crystal, space group, system, theory, remark, "change in relaxed cleavage energy per cobalt atom (energy of segregation from the crystal to the cleaved surface, negative means embrittlement) [eV]", relative change in relaxed W_sep vs. the pure crystal [%]
Ru, "P6₃/mmc, hexagonal", "cleavage fracture on a (0001) plane decorated with Co_Ru substitutional defects, Co coverage 7.9 atoms nm⁻² or 1 per 2 primitive 1×1 cells, no net cell charge, cleavage through a 2.13 Å interlayer gap", r2SCAN+rVV10 on r2SCAN geometries, the same calculation in r2SCAN missed its lab check, -0.38, -7.4